DFT results

crystal; space group; system; theory; surface energy [J/m²]
Re4YSi2 (001); P42/mnm, #136; 10.3-Å-thick slab; DFT (r2SCAN); 2.91
Rb3As2 (110); C2/c, #15; 6.3-Å-thick slab; DFT (r2SCAN); 0.17